RPBE + harmonic transition-state theory on rescaled r²SCAN geometries and vibrations gives B migration by the interstitial mechanism in AuAl2 (Fm-3m) (at rest B takes a site of Au and pushes that atom out, under 1 bar each of B2H6 and H2, as if the solution stayed dilute and no compound formed) (remark: not checked against measurements; the lowest interstitial has a host atom off its site, which may take a high barrier to reach; the barrier differs much at the rougher settings that chose the path) a log10 of the permeability in atoms/(m s) (100 °C) of -14.7, a log10 of the permeability in atoms/(m s) (400 °C) of 4.7 and a log10 of the permeability in atoms/(m s) (800 °C) of 13.7.
PBEsol + harmonic transition-state theory on rescaled r²SCAN geometries and vibrations predicts that interstitial chlorine diffusion in trigonal niobium nitride Nb$_2$N (P$\bar{3}$1m) (at rest Cl takes a site of N and pushes that atom out, in the fastest direction, within the (001) plane, under 1 bar each of HCl and H2, as if the solution stayed dilute and no compound formed) (remark: not checked against measurements; the lowest interstitial has a host atom off its site, which may take a high barrier to reach; in the undisturbed crystal it would dissolve less, bind to vacancies more strongly and perhaps move faster; the small cell strains the saddle, raising its energy; reaching this path from the most stable site may cost more) has a log10 of the permeability in atoms/(m s) (100 °C) of -59.4, a log10 of the permeability in atoms/(m s) (400 °C) of -25.7 and a log10 of the permeability in atoms/(m s) (800 °C) of -10.0.